First-principles data

Within rev-vdW-DF2, the band of the bend of OH bonded to Hf and Si (one mode per cell) at the reacting site before the step O-HfCl3* + H2 → O-HfHCl2* + HCl (earlier: HfCl4 binds at O-H and loses Cl as HCl) on (101) surface of α-cristobalite SiO₂ with 4.9 Q³ silanols/nm² (cell area 1.6 nm²) (remark: such values missed their lab check in r2SCAN+rVV10) is found to have a harmonic wavenumber of 1123 cm^-1.
Phosphorus incorporated on the nitrogen sublattice adjacent to germanium incorporated on the gallium sublattice (P_N–Ge_Ga) in hexagonal gallium nitride (charge +1, Cs symmetry, local vibrational mode: the 3rd highest of 3, in a phonon gap) was studied in PBEsol at r2SCAN's lattice (remark: its lab check passed, but had no case like this), where its harmonic wavenumber equals 453 cm^-1.
Within rev-vdW-DF2, the band of the scissor of NH2 bonded to Hf (mixed with the scissor of NH2 bonded to Si; one mode per cell) at the reacting site before the step N-Hf(NH2)(NMe2)2* + NH3 → N-Hf(NH2)2(NMe2)* + HNMe2 (earlier: Hf(NMe2)4 binds at N-H and loses NMe2 as HNMe2, then NH3 replaces the grafted group's NMe2 with NH2, releasing HNMe2) on β-Si₃N₄(0001) covered with NH₂ (6.0 nm⁻²) and NH (6.0 nm⁻²) (cell area 1.5 nm²) (remark: such values missed their lab check in r2SCAN+rVV10) is found to have a harmonic wavenumber of 1507 cm^-1.
Within r2SCAN+rVV10, the band of the bend of CH bonded to two C and Ru (mixed with the C-C stretch of CH bonded to two C and Ru; the 2nd highest in wavenumber of 7 such; 2 modes per cell) at the reacting site after the step RuCp2 → Ru(C5H5)* + C5H5* on Ru(0001)-(2×2)-O (hcp hollow, 1/4 ML) (cell area 1.0 nm²) (remark: such values missed their lab check in r2SCAN+rVV10; the product may have lower forms) is found to have an intensity-weighted mean harmonic frequency of 1386 cm^-1 and a harmonic frequency with H replaced by D of 1277 cm^-1.